Simulation summary

crystal, symmetry, case, functional, remark, result
Nd2PbO, I-42d, -, HSE, 4f levels left out, theoretical least direct gap 0.23 eV
Tm2Ru, I4/mcm, -, r²SCAN, -, "resistivity at 300 K of a square wire 8 nm wide in r2SCAN, with any correction for spin-orbit coupling 47.0 μΩ cm; Drude lifetime of the electrons at 300 K in r2SCAN, with any correction for spin-orbit coupling 12.7 fs; phonon-limited resistivity at 77 K by Ziman's formula in r2SCAN, with any correction for spin-orbit coupling 6.67 μΩ cm; plasma energy in r2SCAN 3.49 eV; rise of the phonon-limited resistivity with temperature at 300 K in r2SCAN, with any correction for spin-orbit coupling 0.343 % per K; ratio of the highest to the lowest resistivity by direction in r2SCAN, with any correction for spin-orbit coupling 1.31"
Rb2TiO3, Cmce, -, r²SCAN, -, theoretical band gap 4.46 eV
ScSbSe3, R3m, -, r2SCAN+rVV10, -, magnetic moment 0.00 μB/atom
CaGa2Si2O8, P-1, -, r2SCAN+rVV10, -, largest acousto-optic figure of merit for longitudinal sound 1.36 10⁻¹⁵ s³/kg; largest Brillouin figure n⁷p²/ρv 59.0 10⁻⁹ m² s/kg; change of the mean refractive index with pressure 3.63 10⁻³ per GPa; largest stress-optic coefficient 6.61 per TPa
BaV4O9, P4/n, -, r2SCAN+U, -, theoretical band gap 2.34 eV
SnS2, Fd-3m, "gap: G0W0, wavelength: 248, period: 100, width: 30, height: 150", "Meep, on r2SCAN with the gap of G0W0 from r2SCAN", -, wire-grid extinction ratio at 248 nm 25.1 dB; wire-grid transmittance at 248 nm 29 %
zincblende Ge0.5Si0.5, -, -, Boltzmann equation in the hybrid HSE06, -, "share of the lattice thermal conductivity that is tunnelling between modes at 300 K by the Boltzmann equation in HSE06 0.00 %; ratio of the best direction's lattice thermal conductivity to the worst's at 300 K by the Boltzmann equation in HSE06 1.00; lattice thermal conductivity in its worst direction at 300 K by the Boltzmann equation in HSE06 136.17 W/(m K); mean width of the phonons, as a share of their frequency, at 300 K by the Boltzmann equation in HSE06 0.10 %; mean lattice thermal conductivity in HSE06 at 300 K 136.17 W/(m K)"